With HSE06 on r²SCAN geometries, we obtain for an O atom (neighbours Ga at 1.87 Å (which has 4 O), Ga at 1.95 Å (4 O), Zn at 2.07 Å (4 O), Zn at 2.16 Å (4 O); 2.89 Å from the defect) at an O vacancy (charge +2; the missing O was bonded to 3 Zn; nearest metals Zn at 2.1 Å, Zn at 2.7 Å, Zn at 2.7 Å, Ga at 3.2 Å and Zn at 3.3 Å) in amorphous gallium-zinc oxide (1:2 Ga:Zn) (remark: such values missed their lab check; a learned potential made the glass; includes a lasting rearrangement of the glass) a C_Q(¹⁷O) of 2.93 MHz and a quadrupolar asymmetry parameter η_Q of 0.86.
With r²SCAN ΔSCF on r²SCAN+rVV10 geometries, we obtain for a C atom (in C4H10GaO3; bonded to 2 H, O and C) of the adsorbed product of the step O-GaEt2* + O3 → O-GaEt(CH2CH2-OOOH)* (earlier: GaEt3 binds at O-H and loses Et as C2H6) on α-cristobalite SiO2(101) surface with 4.9 single silanol groups per nm² (θ = 0.61 nm⁻²) (remark: its lab check passed, but had no case like this; the product may have lower forms) an E_B(C 1s) (adsorbate-free surface E_vac = 0, calibrated to one experimental line) of 291.66 eV.
With LDA on r²SCAN+rVV10 geometries, we obtain for a free-standing (011) film of 5 cation layers cut from polar orthorhombic (Pmn21) HfO2 (indexed on a 3.4 × 5.1 × 3.8 Å cell, at -3% biaxial strain, bare, faces named by its polarization as cut) (remark: not checked against measurements) a bulk energy change from the unstrained monoclinic (P21/c) phase to the parent crystal at the slab's strain of 138.7 meV per cation.
With DD-PBE0 on HSE06 geometries, we obtain for the N–N complex (N_O–N_O) in ordered Hf0.5Zr0.5O2 [Pc] (polar orthorhombic phase, Hf and Zr in alternate (001) planes, charge +1, spin 1/2, on the O site with 1 Hf and 2 Zr at a mean 2.11 Å and the O site with 1 Hf and 2 Zr at a mean 2.11 Å, about C1 symmetry, nucleus: Zr with 5 O at 2.05 to 2.22 Å and 2 N at 2.06 to 2.20 Å, 2.06 Å from the atom with the most spin) (remark: the isotropic part lacks core polarization) a ⁹¹Zr dipolar hyperfine term T (A∥ = a_iso + 2T) of -1.77 MHz.
With ωB97X-D3(BJ), we obtain for the gas-phase abstraction Ti(N(CH3)2)2Cl2 + OH → Ti(CH3NCH2)(N(CH3)2)Cl2 + H2O a Ti Hirshfeld charge (first product) of 0.38 e, a newly formed O–H bond distance in product 2 of 0.96 angstrom, a Mayer bond order of the new O-H bond in the second product of 1.00 and a Hirshfeld charge at the O center of the second product of -0.33 e.
With DFT (PBEsol), we obtain for a random distribution of W on the Ru sublattice of Ru [P63/mmc] (12.0 defects per 100 lattice sites) a density of states at the Fermi level of 0.77 states/(eV atom).
With r²SCAN + Landauer transport, we obtain for silver at the symmetric [1-10] tilt boundary Σ3 (112) of fcc rhodium (taking the place of rhodium atoms, 1.41 solute atoms per square nanometre) (remark: this method missed its lab check on pure metals' clean boundaries; may not be converged) a solute-induced increase in specific grain boundary resistance of 0.022 fΩ m², a RA of 0.389 fΩ m², a 1 − T̄ (T̄ = mean electron transmission probability) of 47.4 % and a ballistic Landauer conductance per unit area of 1.217 ×10¹⁵ S/m².
Calculations on OH⁻ cleavage of Si-C in SiF3-CH2NH2(aq), a cluster model of a low-κ film as made or after plasma (3 extra explicit H2O, [etchant] = 1 M, associative pathway) with r²SCAN-D4/SMD//B3LYP-D4 (remark: this method missed its lab check) yield a ΔG(separated reactants → product complex) at 25 °C of -176.9 kJ/mol.
With HSE06 on r²SCAN geometries, we obtain for carbon on the indium sublattice at the P-core 90° Shockley partial dislocation in InP [F-43m] (Burgers vector 1/6⟨112⟩, line along ⟨110⟩, glide plane (111), core structure: glide set, with the double-period reconstruction, one defect per 16.7 Å of line) (remark: not checked against measurements) a thermodynamically stable defect charge state at the core, midgap Fermi level of 0.00 e, a most stable charge state in the bulk with the Fermi level at mid-gap of 1 e, a charge transition level ε(0/-1) at the dislocation core, relative to the bulk VBM of 0.74 eV, a (+1/0) transition level above the bulk valence band maximum for the defect in bulk material of 1.07 eV and a (0/-1) transition level above the bulk valence band maximum for the defect in bulk material of 1.28 eV.
Calculations on gaseous ZnC19H37N3 in the saturated vapor over solid Zn2(C17H32N3)2(Et)2 (C17H32N3 has SMILES CCN(CC)C(=NC1CCCCC1)[N-]C1CCCCC1) (molecular crystal, space group P-1) with r²SCAN+rVV10//rev-vdW-DF2 (remark: the same calculation in rev-vdW-DF2 missed its lab check on differences between like compounds; melting and decomposition are ignored; a very soft mode may overstate the entropy and pressure) yield a mole fraction at the temperature giving a vapor pressure of 1 Torr of 1.
Calculations on the elementary step cyclo[C(CH3)(SiI3)CHCHCHCH]* → MeCp* + SiI3* on ScSi(010) with mixed Sc/Si termination (cell axes ordered c < a < b) with harmonic transition-state theory on r²SCAN+rVV10//rev-vdW-DF2 (remark: the same calculation in rev-vdW-DF2 missed its lab check on barriers; it probably has a faster way to split; only an estimate, as no saddle converged; a reactant or product has no intact minimum) yield a base-10 logarithm of the per-site reverse rate constant in s⁻¹ at 300 °C and unit coverages of -18.2.
Calculations on Sn incorporated on the Al sublattice in alpha-Al2O3 (total spin moment of 0 μB in the +1 charge state and 1 μB in the 0 charge state) with r2SCAN meta-GGA (remark: one charge is never the lowest (negative U); this method missed its lab check) yield a (+1/0) charge transition level above the VBM of 5.13 eV and a (+1/0) charge transition level below the CBM of 2.02 eV.